First-principles data

When a neutral vacancy on the potassium sublattice (VK) in RuK2O2F4 (C2/m, #12) (36 atoms/cell) is calculated with r²SCAN+D3(BJ), the M_tot per cell is 1 Bohr magnetons and the largest on-site spin moment is 0.184 Bohr magnetons.

We ran PBEsol on a neutral phosphorus self-interstitial (P_{i}) in AlIn5P3As3 (P1, #1) (24 atoms/cell) (remark: doubtful) and found that its M_tot per cell is 0.331 Bohr magnetons and its largest on-site spin moment is 0.058 Bohr magnetons.

We ran PBEsol on tungsten at the gallium position (WGa) in Ga2S2Te (I41md, #109) (1-in-16 replacement) (remark: doubtful: a missing or small moment may come from starting with too little spin, or none) and found that its M_tot per cell is 1 Bohr magnetons and its largest on-site spin moment is 0.477 Bohr magnetons.

We ran HSE03 on calcium at the lutetium position (CaLu) in pyrochlore lutetium stannate (1-in-8 replacement) (remark: doubtful) and found that its M_tot per cell is 0.500 Bohr magnetons and its largest on-site spin moment is 0.047 Bohr magnetons.

We ran LDA on yttrium at the silver position (YAg) in chalcopyrite silver aluminum sulfide (1-in-10 replacement) (remark: doubtful: the moment doesn't fit the electron count, so bands are partly filled on this k-mesh) and found that its M_tot per cell is 1.132 Bohr magnetons and its largest on-site spin moment is 0.536 Bohr magnetons.

When hafnium at the yttrium position (HfY) in AlLuY2O6 (R-3, #148) (1-in-8 replacement) is calculated with TM, the M_tot per cell is 1 Bohr magnetons and the largest on-site spin moment is 0.282 Bohr magnetons.

We ran r²SCAN+rVV10 on As substituting for S in K2Na2SSe (P4mm) (1 in 4) and found that its M_tot per cell is 1 Bohr magnetons.

We ran BEEF-vdW on tantalum at the hafnium position (TaHf) in ZrHf2Ba3O9 (P-3m1, #164) (1-in-6 replacement) (remark: doubtful: the moment doesn't fit the electron count, so bands are partly filled on this k-mesh) and found that its M_tot per cell is 0.554 Bohr magnetons and its largest on-site spin moment is 0.153 Bohr magnetons.

When substitutional lead (PbCo) in fcc cobalt (1-in-27 replacement) is calculated with r2SCAN (remark: doubtful), the M_tot per cell is 45.99 Bohr magnetons.

We ran MGGAC on indium at the tantalum position (InTa) in tantalum pentoxide (Pmmn, #59) (25% In substitution) (remark: doubtful: the moment doesn't fit the electron count, so bands are partly filled on this k-mesh) and found that its M_tot per cell is 1.718 Bohr magnetons and its largest on-site spin moment is 0.747 Bohr magnetons.

We ran PBEsol on a neutral Cd vacancy (site 3 of 3) in MgCd3Te4 (Pm) (32-atom cell) (remark: doubtful: the moment doesn't fit the electron count, so bands are partly filled on this k-mesh) and found that its M_tot per cell is 0.571 Bohr magnetons and its largest on-site spin moment is 0.091 Bohr magnetons.

We ran AM05 on a neutral vacancy on the zinc sublattice (VZn) (site 1 of 2) in a sheet of In2Zn2S5 (36 atoms/cell) (remark: doubtful) and found that its M_tot per cell is 0.227 Bohr magnetons and its largest on-site spin moment is 0.573 Bohr magnetons.